DFT results

formula & case & method & remark & result \\
\hline
gas-phase reaction SiMe2(OMe)2 + NH3 → SiMe(NH2)(OMe)2 + CH4 & - & ωB97M-V//PBE0-D3(BJ) & not checked against measurements; the barrier from the reactants' complex may be much higher & activation enthalpy at 298 K (one step, from separated reactants) 200.5 kJ/mol; Gibbs energy of activation at 298 K and 1 bar (one step, from separated reactants) 248 kJ/mol; Gibbs energy of activation at 500 K and 1 bar (one step, from separated reactants) 279 kJ/mol; Gibbs energy of activation at 700 K and 1 bar (one step, from separated reactants) 309 kJ/mol \\
the gas-phase reaction Si(NEtMe)4 + NH3 → Si(NH2)(NEtMe)3 + HNEtMe & - & ωB97M(2)//PBE0-D3(BJ) & not checked against measurements; the barrier from the reactants' complex may be much higher & activation enthalpy at 298 K (one step, from separated reactants) 166.5 kJ/mol \\
the gas-phase reaction Ir(hfac)(chd) + H2 → IrH(chd) + Hhfac & chd: 1,3-cyclohexadiene, hfac: hexafluoroacetylacetonato & r2SCAN-D4//PBE0-D3(BJ) & not checked against measurements; the saddle lies below the separated products; oxidative addition wasn't searched & activation enthalpy at 298 K (one step, from separated reactants) 84.9 kJ/mol \\
formation of W(NH2NH)(OH)F4 from WOF4 and N2H4 via gas-phase addition & - & CCSD(T)//ωB97X-D3(BJ) & not checked against measurements; its basis overbinds saddles with such heavy atoms, so the barrier is probably too low & activation enthalpy at 298 K (from separated reactants, singlet path) 43.8 kJ/mol \\
gas-phase reaction Ru(tmm)(CO)2 + Si(OH)(NH2)3 → RuH(OSi(NH2)3)(tmm)(CO)2 & second reactant: a molecular model of a silanol on nitride; surface modeled: silicon nitride; tmm: trimethylenemethane & PW6B95-D3(BJ)//ωB97X-D3(BJ) & not checked against measurements & activation enthalpy at 298 K (from separated reactants, triplet path) 208.7 kJ/mol \\
the gas-phase reaction AsH3 + HF → AsH2F + H2 & - & ωB97M-V//PBE0-D3(BJ) & not checked against measurements; the barrier from the reactants' complex may be much higher & activation enthalpy at 298 K (one step, from separated reactants) 221.6 kJ/mol; Gibbs energy of activation at 298 K and 1 bar (one step, from separated reactants) 256 kJ/mol; Gibbs energy of activation at 500 K and 1 bar (one step, from separated reactants) 280 kJ/mol; Gibbs energy of activation at 700 K and 1 bar (one step, from separated reactants) 304 kJ/mol \\
formation of Mo(SiH3)(OH)Cl3 from MoOCl3 and SiH4 via gas-phase addition & - & CCSD(T)//ωB97X-D3(BJ) & not checked against measurements; its basis overbinds saddles with such heavy atoms, so the barrier is probably too low & activation enthalpy at 298 K (from separated reactants, doublet path) 150.8 kJ/mol \\
silyl-transfer reaction AlH(CH3)2 + SiHCl3 → Al(SiCl3)(CH3)2 + H2 in the gas phase & - & ωB97M-V//ωB97X-D3(BJ) & not checked against measurements & activation enthalpy at 298 K (from separated reactants, singlet path) 97.6 kJ/mol \\
silyl-transfer reaction MoOCl4 + Si2Cl6 → MoO(SiCl3)Cl3 + SiCl4 in the gas phase & - & PBE0-D3(BJ)//ωB97X-D3(BJ) & not checked against measurements & activation enthalpy at 298 K (from separated reactants, singlet path) 176.9 kJ/mol \\
gas-phase reaction Mo(OMe)6 → MoH(OMe)5 + HCHO & - & r2SCAN-D4//PBE0-D3(BJ) & not checked against measurements & activation enthalpy at 298 K (one step) 208.2 kJ/mol \\
gas-phase reaction MoCl5 + cyclo[NHSiH2NHSiH2] → Mo(NHSiH2NHSiH2Cl)Cl4 & second reactant: a molecular model of a silazane ring of two Si; surface modeled: silicon nitride & ωB97M-V//ωB97X-D3(BJ) & not checked against measurements; a structure keeps a stray imaginary mode & activation enthalpy at 298 K (from separated reactants, doublet path) -54.5 kJ/mol \\
formation of WH(SiH3O)Cl4 from WOCl4 and SiH4 via gas-phase addition & - & r2SCAN-D4//ωB97X-D3(BJ) & not checked against measurements & activation enthalpy at 298 K (from separated reactants, singlet path) 90.9 kJ/mol \\
the gas-phase reaction Se(NMe2)2 + NH3 → Se(NH2)(NMe2) + HNMe2 & - & PBE0-D3(BJ)//ωB97M-V & not checked against measurements; the barrier from the reactants' complex may be much higher & activation enthalpy at 298 K (one step, from separated reactants) 125.9 kJ/mol \\
gas-phase reaction HfF4 + H2O → HfF3(OH) + HF & - & ωB97M(2)//PBE0-D3(BJ) & not checked against measurements; the saddle lies below the separated products; the barrier from the reactants' complex may be much higher & activation enthalpy at 298 K (one step, from separated reactants) 1.6 kJ/mol \\
gas-phase reaction SbH2(NMe2) → SbH + HNMe2 & - & CCSD(T)//PBE0-D3(BJ) & not checked against measurements; the products need a change of spin & activation enthalpy at 298 K (one step) 159.8 kJ/mol \\
gas-phase abstraction Ni(acac)2 + Cl → Ni(CH3C(O)CHC(CH2)O)(acac) + HCl & acac: acetylacetonate & ωB97M-V//ωB97X-D3(BJ) & this method missed its lab check on activation energies; a ground state's spin is unsure & activation enthalpy at 298 K (from separated reactants, quartet path) -11.2 kJ/mol \\
gas-phase reaction AlH2(dmap) → AlH(CH3N(CH2)CH2CH(CH3)O) + H2 & dmap: 1-dimethylamino-2-propoxide & r2SCAN-D4//PBE0-D3(BJ) & the same calculation in ωB97M-V missed its lab check on main-group barriers & activation enthalpy at 298 K (one step) 204.6 kJ/mol \\
the gas-phase reaction WCl5 + Si(NH2)4 → W(NH2)Cl4 + SiCl(NH2)3 & second reactant: a molecular model of an amino group; surface modeled: silicon nitride & PW6B95-D3(BJ)//ωB97X-D3(BJ) & not checked against measurements; another of the model's groups binds in the highest saddle, which may lie too low; strong spin-orbit coupling is left out & activation enthalpy at 298 K (from separated reactants, doublet path) -31.1 kJ/mol \\
gas-phase reaction GaH2(hmds) → GaH + SiMe3(NHSiMe3) & hmds: bis(trimethylsilyl)amido & r2SCAN-D4//PBE0-D3(BJ) & not checked against measurements & activation enthalpy at 298 K (one step) 219.2 kJ/mol \\
gas-phase reaction Al(N(CH3)2)2(acac) → Al(CH3C(O)CHC(CH2)O)(N(CH3)2) + HN(CH3)2 & acac: acetylacetonate & optB88-vdW//PBE0-D3(BJ) & the same calculation in ωB97M-V missed its lab check on main-group barriers; the saddle lies below the separated products & activation enthalpy at 298 K (one step) 109.3 kJ/mol \\
gas-phase reaction Pb(NEtMe)4 → Pb(NHMe)(NEtMe)3 + C2H4 & - & PBE0-D3(BJ) & not checked against measurements & activation enthalpy at 298 K (one step) 228.4 kJ/mol; activation entropy at 298 K and 1 bar (one step) 2 J/(mol K) \\
the gas-phase abstraction Zn(C2H5)2 + H → Zn(C2H4)(C2H5) + H2 & - & r2SCAN-D4//ωB97X-D3(BJ) & the same calculation in ωB97M-V missed its lab check on activation energies & activation enthalpy at 298 K (from separated reactants, doublet path) -5.8 kJ/mol \\
gas-phase reaction ZrCp(OtBu)3 → ZrCp(OH)(OtBu)2 + Me2C=CH2 & - & PBE0-D3(BJ) & not checked against measurements & activation enthalpy at 298 K (one step) 243.1 kJ/mol; activation entropy at 298 K and 1 bar (one step) -9 J/(mol K) \\
gas-phase reaction Ge(dmamp)2 + HF → GeF(dmamp) + Hdmamp & dmamp: 1-dimethylamino-2-methyl-2-propoxo & r2SCAN-D4//PBE0-D3(BJ) & not checked against measurements; the reactants first form a complex; the barrier from the reactants' complex may be much higher & activation enthalpy at 298 K (one step, from separated reactants) -10.7 kJ/mol \\
formation of WH(O)(SiH3O)Cl2 from WO2Cl2 and SiH4 via gas-phase addition & - & PBE0-D3(BJ)//ωB97X-D3(BJ) & not checked against measurements & activation enthalpy at 298 K (from separated reactants, singlet path) 54.4 kJ/mol \\
gas-phase reaction NiI2 + H2 → NiHI + HI & - & r2SCAN-D4//PBE0-D3(BJ) & not checked against measurements; the saddle lies below the separated products; oxidative addition wasn't searched & activation enthalpy at 298 K (one step, from separated reactants) 134.6 kJ/mol \\
gas-phase reaction BCl2(NHMe) → BHCl2 + HN=CH2 & - & CCSD(T)//PBE0-D3(BJ) & not checked against measurements & activation enthalpy at 298 K (one step) 276.7 kJ/mol \\
gas-phase reaction La(iPr)3 → LaH(iPr)2 + propene & - & ωB97M-V//PBE0-D3(BJ) & not checked against measurements; the saddle lies below the separated products & activation enthalpy at 298 K (one step) 64.4 kJ/mol; Gibbs energy of activation at 298 K and 1 bar (one step) 65 kJ/mol; Gibbs energy of activation at 500 K and 1 bar (one step) 65 kJ/mol; Gibbs energy of activation at 700 K and 1 bar (one step) 65 kJ/mol \\
oxidative addition PtCl2(CO)(g) + NH3(g) → PtH(NH2)Cl2(CO)(g) & - & PBE0-D3(BJ)//ωB97X-D3(BJ) & the same calculation in ωB97M-V missed its lab check on activation energies & activation enthalpy at 298 K (from separated reactants, singlet path) 40.8 kJ/mol \\
the gas-phase abstraction TaF5 + CH3 → TaF4 + CH3F & - & CCSD(T)//ωB97X-D3(BJ) & the same calculation in ωB97M-V missed its lab check on activation energies; strong spin-orbit coupling is left out; its basis overbinds saddles with such heavy atoms, so the barrier is probably too low & activation enthalpy at 298 K (from separated reactants, doublet path) 168.3 kJ/mol \\
gas-phase reaction RuO4 + Si(CH3)(OSiH3)3 → RuO3(OSi(OSiH3)3)(CH3) & second reactant: a molecular model of a methyl; surface modeled: a low-k organosilicate & ωB97M-V//ωB97X-D3(BJ) & not checked against measurements; spin-contaminated & activation enthalpy at 298 K (from separated reactants, singlet path) 232.7 kJ/mol \\
the gas-phase reaction Ni(MeCp)2 + H2 → Ni(MeCp)H + MeCpH & - & r2SCAN-D4//PBE0-D3(BJ) & not checked against measurements; the saddle lies below the separated products; oxidative addition wasn't searched & activation enthalpy at 298 K (one step, from separated reactants) 135.8 kJ/mol \\